Mg-Zn-Al compound Mg3ZnAl [C2/m], (110) face, film thickness 16.7 Å
functional: PBEsol
electron work function: 3.8 eV

ordered BiOBr0.5I0.5, V_Bi× center (site 1 of 2) in a sheet, 24-atom supercell
functional: r2SCAN
remark: doubtful
electron work function: 7.6 eV